r²SCAN gives Ti substituting for Zr in ZrPtPd2 in P4/mmm (1 in 8) (remark: doubtful: the average over energy may be far from the value at the Fermi level itself, and can even change the other way) a density of states within about 0.4 eV of the Fermi level of 0.458 states/eV per atom.
r²SCAN gives Ru substituting for Fe in FePd7 in Fm-3m (1 in 4) a density of states within about 0.4 eV of the Fermi level of 0.993 states/eV per atom, a spin polarisation near the Fermi level of -49.75 %, a net spin moment of the cell of 24.28 μB and a largest spin moment on one atom of 3.651 μB.
AM05 predicts that S_N in Ti3Zn3N in Fd-3m (1 in every 4 substituted) has a density of states within about 0.4 eV of the Fermi level of 0.713 states/eV per atom.
GGA-PBEsol gives In_Nb (site 1 of 2) in Nb2W3Si3C8 in P3m1 (x_In = 12.5%) a density of states within about 0.4 eV of the Fermi level of 0.441 states/eV per atom.
HSE predicts that Mo3SnS4Se4 in P3m1 has a density of states within about 0.4 eV of the Fermi level of 0.097 states/eV per atom.
WC gives Cu14AlSn in Amm2 a density of states within about 0.4 eV of the Fermi level of 0.297 states/eV per atom.
r2SCAN+rVV10 predicts that Cr_Mo in MoP2 in Cmc2_1 (1 in every 12 substituted) has a density of states within about 0.4 eV of the Fermi level of 0.169 states/eV per atom.
r²SCAN predicts that Cd substituting for In (5-fold site) in CaAu2In2 in P-1 (1 in 12) has a density of states within about 0.4 eV of the Fermi level of 0.285 states/eV per atom.
GGA-PBEsol gives neutral Bi_La (next to 2 Bi, 8 La and 2 Sn) in La6SnBi in P4/mmm (32-atom supercell) a density of states within about 0.4 eV of the Fermi level of 1.161 states/eV per atom.
r²SCAN predicts that TaMoS2Te2 in Pm has a density of states within about 0.4 eV of the Fermi level of 0.540 states/eV per atom.
r²SCAN gives neutral v_Mg (next to 4 Mg and 12 Zn) in Mg3Zn8Ga in Cm (36-atom supercell) a density of states within about 0.4 eV of the Fermi level of 0.276 states/eV per atom.
HSE predicts that Ca_In in D019 Ti3In (1 in every 6 substituted) has a density of states within about 0.4 eV of the Fermi level of 0.699 states/eV per atom.